Al2SbBi in Pm, #6, Pm ordered phase, 56% dissimilar pairs by PET-OMat-S (machine-learned potential) → total energy with respect to the Pm configuration with 44% unlike-atom pairs -1.778 meV atom⁻¹